Ga$_2$SiTe (#122), As substituting for Si, 1 in 8 | rev-vdW-DF2 | calculated widest gap in the density of states around E$_F$ 0.606 eV | calculated energy gap between occupied and unoccupied states 0.000 eV